DFT results

α-cristobalite SiO2 (101) with silanol number αOH = 4.9 nm⁻² (single silanols), surface O atom (bonded to Si, and to Hf of the adsorbate; 0.3 Å below the adsorbate-free surface's top heavy atom) beside the adsorbed product of the step O-Hf(NEtMe)3* + AcOH → O-Hf(NEtMe)2(OAc)* + HNEtMe (earlier: Hf(NEtMe)4 binds at O-H and loses NEtMe as HNEtMe), adsorbed at an areal density of 0.61/nm² by HSE06 ΔSCF on r2SCAN+rVV10 geometries (remark: its lab check passed, but had no case like this; the product may have lower forms) -> O 1s core ionization energy (relative to the vacuum level of the surface with no adsorbate, calibrated using one experimental peak) 536.28 eV, O 1s binding energy shift relative to the substrate peak -1.67 eV
bare, unpassivated (-111) surface of the monoclinic polymorph of ZrO2, surface O atom (bonded to 2 Zr, and to Mg of the adsorbate; level with the adsorbate-free surface's top heavy atom) beside intact adsorbed MgCp2, adsorbed at an areal density of 0.75/nm² by PBEsol ΔSCF on r2SCAN+rVV10 geometries (remark: its lab check passed, but had no case like this; partly dissociated, with a bond stretched by over 18%) -> O 1s core ionization energy (relative to the vacuum level of the surface with no adsorbate, calibrated using one experimental peak) 534.86 eV, O 1s binding energy shift relative to the substrate peak -0.48 eV
hydroxylated wurtzite ZnO(0001), with 5.6 bridging OH per nm², O atom (in C3H9O3Sn; bonded to C and Sn; one of 2 alike) of the adsorbed product of the step O-H* + Sn(OMe)4 → O-Sn(OMe)3* + MeOH, coverage 0.92 per nm² by PBEsol ΔSCF on r2SCAN+rVV10 geometries (remark: its lab check passed, but had no case like this; the slab has an unscreened polarization field; the slab's own field lowers the top's lines by roughly 0.2 eV against the substrate's; the product may have lower forms) -> O 1s core ionization energy (relative to the vacuum level of the surface with no adsorbate, calibrated using one experimental peak) 534.31 eV, O 1s binding energy shift relative to the substrate peak 0.79 eV
hydroxylated m-HfO2(001) at a bridging OH coverage of 7.6 nm⁻², surface O atom (bonded to 2 Hf, and to Hf of the adsorbate; accepting an H bond from O; 0.2 Å below the adsorbate-free surface's top heavy atom) beside intact adsorbed Hf(NMe2)4, adsorbed at an areal density of 0.95/nm² by PBEsol ΔSCF on r2SCAN+rVV10 geometries (remark: its lab check passed, but had no case like this; at best metastable, as a reacted form is lower) -> O 1s core ionization energy (relative to the vacuum level of the surface with no adsorbate, calibrated using one experimental peak) 535.39 eV, O 1s binding energy shift relative to the substrate peak -0.01 eV
hydroxylated (1-102) surface of α-Al2O3 with OH coverages of 4.1 nm⁻² (terminal) and 4.1 nm⁻² (bridging), surface O atom (bonded to H and Al, and to Si of the adsorbate; accepting an H bond from O, donating an H bond to Cl; 0.2 Å above the adsorbate-free surface's top heavy atom) beside reacted SiMe3Cl (split into C3H9Si (on O) and Cl (on Al)), adsorbed at an areal density of 0.82/nm² by HSE06 ΔSCF on r2SCAN+rVV10 geometries (remark: its lab check passed, but had no case like this; other products may be lower) -> O 1s core ionization energy (relative to the vacuum level of the surface with no adsorbate, calibrated using one experimental peak) 537.85 eV, O 1s binding energy shift relative to the substrate peak 2.09 eV
bare bixbyite In2O3(111), O atom (bonded to H and C, and to In of the surface; donating an H bond to O) of intact adsorbed acetylacetone (enol), coverage 0.56 per nm² by r2SCAN ΔSCF on r2SCAN+rVV10 geometries (remark: at best metastable, as a reacted form is lower) -> O 1s core ionization energy (relative to the vacuum level of the surface with no adsorbate, calibrated using one experimental peak) 537.36 eV, O 1s binding energy shift relative to the substrate peak 2.42 eV, O 1s BE shift from the substrate line (initial-state part only) 1.05 eV, final-state term of ΔEB(O 1s) relative to the substrate peak 1.37 eV
dimerized (100) face of Si0.5Ge0.5, each dimer carrying OH on its silicon atom and H on its germanium atom, with the OH groups zigzagging from side to side along the row, surface O atom (bonded to H and Si, and to Al of the adsorbate; level with the adsorbate-free surface's top heavy atom) beside intact adsorbed AlCl3, adsorbed at an areal density of 0.82/nm² by PBEsol ΔSCF on r2SCAN+rVV10 geometries (remark: its lab check passed, but had no case like this; one random arrangement of the alloy) -> O 1s core ionization energy (relative to the vacuum level of the surface with no adsorbate, calibrated using one experimental peak) 538.15 eV
hydroxylated anatase TiO2(001), with 4.7 terminal OH per nm², O atom (in C4H8O; bonded to C, and to Ti of the surface; accepting an H bond from O) of reacted butanal (turned into C4H9O2 (with OH from the slab, on Ti)), coverage 0.78 per nm² by r2SCAN ΔSCF on r2SCAN+rVV10 geometries (remark: the real surface's full reconstruction is left out; other products may be lower) -> O 1s core ionization energy (relative to the vacuum level of the surface with no adsorbate, calibrated using one experimental peak) 536.83 eV, O 1s binding energy shift relative to the substrate peak 1.17 eV, O 1s BE shift from the substrate line (initial-state part only) 0.31 eV, final-state term of ΔEB(O 1s) relative to the substrate peak 0.86 eV
0.25 ML O(hcp)/Ru(0001)-(2×2), O atom (bonded to C and Hf; one of 2 alike) of intact adsorbed Hf(OtBu)4, adsorbed at an areal density of 0.57/nm² by RPBE ΔSCF on r2SCAN+rVV10 geometries (remark: its lab check passed, but had no case like this; a bond of the surface opens) -> O 1s binding energy (referenced to the Fermi level, calibrated to one measured line) 530.48 eV
hydroxylated h-La2O3(0001) with 10.0 OH nm⁻², surface O atom (bonded to 3 La, and to Ta of the adsorbate; 0.2 Å below the adsorbate-free surface's top heavy atom) beside the adsorbed product of the step O-H* + O-Ta(NMe2)4* → (O)2Ta(NMe2)3* + HNMe2 (earlier: Ta(NMe2)5 binds at O-H and loses NMe2 as HNMe2), adsorbed at an areal density of 0.83/nm² by r2SCAN ΔSCF on r2SCAN+rVV10 geometries (remark: its lab check passed, but had no case like this; one of several forms of this termination; the surface is metastable, as it has a lower form; the product may have lower forms; a little less sure, as it converged slowly) -> O 1s core ionization energy (relative to the vacuum level of the surface with no adsorbate, calibrated using one experimental peak) 532.56 eV
hydroxylated β-Ga2O3(010), with 5.8 terminal OH and 5.8 bridging OH per nm², surface O atom (bonded to 2 Ga; accepting an H bond from N, accepting an H bond from O; 1.7 Å below the adsorbate-free surface's top heavy atom) beside reacted HfCp(NMe2)3 (turned into C11H25HfN3 (with H2 from the slab, on O)), coverage 0.73 per nm² by PBEsol ΔSCF on r2SCAN+rVV10 geometries (remark: its lab check passed, but had no case like this; other products may be lower) -> O 1s core ionization energy (relative to the vacuum level of the surface with no adsorbate, calibrated using one experimental peak) 534.88 eV, O 1s binding energy shift relative to the substrate peak -0.89 eV